Computed values

Task: estimate the HSE06 result for Cd on Ga's site next to Cd on Ga's site in wurtzite GaN in P63mc (charge -1, spin 1/2, about Cs symmetry, nucleus: Ga with 4 N at 1.90 to 1.96 Å, 3.09 Å from the atom with the most spin) (remark: the isotropic part lacks core polarization).
Answer: ⁶⁹Ga principal hyperfine coupling constant (smallest in magnitude) -12.8 MHz, middle principal value of A(⁶⁹Ga) by magnitude -13.0 MHz and largest-magnitude principal value of the ⁶⁹Ga hyperfine tensor -14.0 MHz